crystal & case & method & remark & length of the shortest ruthenium–carbon bond [Å] & distance from Ru to its farthest bonded C neighbor [Å] & minimum adsorbate–substrate bond length d(Ru–Ta) [Å] & maximum Ru–Ta bond distance to the substrate [Å] & vertical position with respect to the top non-H surface atom prior to adsorption [Å] \\
\hline
bare Ta(110) & Ru atom (in C14H17Ru; bonded to 7 C, and to 3 Ta of the surface) of reacted Ru(EtCp)2 (split into C14H17Ru (on Ta) and H (on Ta)), coverage 0.81 per nm² & r2SCAN+rVV10 & other products may be lower & 2.21 & 2.50 & 2.65 & 2.99 & 2.2 \\